Simulation summary

Formula; Space group; Functional; Result
Sr2AgIn4Ga3; P-4m2, #115; r2SCAN; "C_abs/V of a small sphere in water (400–700 nm) 12 μm²/μm³; C_abs/V of a small sphere in water (700–1350 nm) 5.2 μm²/μm³"
InIBr2; C2/m, #12; r2SCAN+rVV10; "electron effective mass along a direction 15° from [101] 0.73 mₑ; electron effective mass along a direction 15° from [10−1] 0.85 mₑ; me*[010] 3.7 mₑ"
CuMoO3F2; P21/m, #11; r2SCAN; "shear modulus μ 42.1 GPa; Young's modulus of elasticity 107 GPa; negative ratio of transverse to axial strain 0.27; ρ 4.60 g/cc; K 72.0 GPa; universal anisotropy index A^U 2.3"
K3Ag2F7; Ccce; HSE06; calculated band gap 0.00 eV
TlH2PO4; P-1; r2SCAN; "calculated smallest direct gap 4.57 eV; calculated band gap including spin-orbit coupling 4.32 eV"
Li2Fe2SiO6; C222, #21; r2SCAN+U; "E above hull 96 meV per atom; ρ 2.74 g/cc"
ScZrRu; C2/m; r2SCAN; resistivity–mean free path product along the worst axis 18.0 ×10⁻¹⁶ Ω m²
CsRb2NpF6; C2/m, #12; r2SCAN+U; local magnetic moment on Np 3.44 μ_B
Tl2CuNiF6; P4/mmm, #123; r2SCAN+U; net spin moment 0.00 μB/atom
SmTe2; P4/nmm, #129; r2SCAN+rVV10; "absorptive part of the interband relative permittivity at 0.5 eV 4.4; absorptive part of the interband relative permittivity at 0.75 eV 1.5; absorptive part of the interband relative permittivity at 1 eV 1.4; absorptive part of the interband relative permittivity at 1.25 eV 2.1; absorptive part of the interband relative permittivity at 1.5 eV 3.2; absorptive part of the interband relative permittivity at 2 eV 3.7"
La3PdAg3; Imm2, #44; r2SCAN; "ħω_p (intraband, unscreened) 3.18 eV; lowest unscreened intraband plasma energy over electric-field directions 2.91 eV; lowest bulk plasmon energy 10.73 eV; plasmonic quality factor −ε1/ε2 at 633 nm 0.41; solar absorptance of an opaque sample 41 %; visible light transmission (VLT) through a 10 nm film 38 %"
Y3Mg3Rh2Au; P-62m, #189; r2SCAN; incompressibility 83 GPa
Sr2Mg6Ga3; P-62m, #189; r2SCAN; "plasma energy ħω_p 3.64 eV; Fermi velocity vF (rms) 4.78 ×10⁵ m/s; bulk resistivity × electron mean free path 19.0 ×10⁻¹⁶ Ω m²; min. plasma freq. 2.69 eV; highest plasma frequency ωp in any direction 5.01 eV; best-axis ρλ 10.4 ×10⁻¹⁶ Ω m²"
SrMgRh; I4/mmm, #139; r2SCAN; "absorptive part of the interband relative permittivity at 0.5 eV 67; absorptive part of the interband relative permittivity at 0.75 eV 41; absorptive part of the interband relative permittivity at 1 eV 28; absorptive part of the interband relative permittivity at 1.25 eV 20; absorptive part of the interband relative permittivity at 1.5 eV 16; absorptive part of the interband relative permittivity at 2 eV 12"
Sc2ZrAu3; P2/m, #10; r2SCAN; ΔHf -0.73 eV/atom
Ba2Au4Zn3Bi; P-4m2, #115; r2SCAN; "ħω_p (intraband, unscreened) 3.57 eV; lowest unscreened intraband plasma energy over electric-field directions 2.46 eV; lowest bulk plasmon energy 10.22 eV; plasmonic quality factor −ε1/ε2 at 633 nm 0.56; solar absorptance of an opaque sample 34 %; visible light transmission (VLT) through a 10 nm film 28 %"